Computed values

compound, case, functional, remark, "E_t − E_v (+1/0), a-La2O3 [eV]"
extra H atom at an interstitial site near the amorphous La2O3/amorphous SiO2 interface, "a-La2O3 side, 1.6 Å from interface 2, nearest neighbors 1 La and 1 O (q = +1), 4 La (q = -1)", TASK, "one site in one model; a metastable level in HSE06; the H stays a proton, with its electrons on the stack's own atoms; the same calculation in HSE06 missed its lab check", 3.90